Computed values

With transition-state theory on RPBE//r2SCAN+rVV10, we obtain for the reaction O-H* + SbI3 → O-SbI2* + HI (first ligand exchange) on hydroxylated α-cristobalite SiO2(101) with 4.9 single silanols per nm² (1.63 nm² simulation cell) (remark: r2SCAN+rVV10 missed its lab check on barriers; a higher saddle may lie on the way) a common logarithm of the barrier-crossing frequency per free site, in s⁻¹, from the gas at 1 Torr and 100 °C of -18.2, a common logarithm of the barrier-crossing frequency per free site, in s⁻¹, from the gas at 1 Torr and 200 °C of -14.5, a common logarithm of the barrier-crossing frequency per free site, in s⁻¹, from the gas at 1 Torr and 300 °C of -12.1 and a common logarithm of the barrier-crossing frequency per free site, in s⁻¹, from the gas at 1 Torr and 400 °C of -10.4.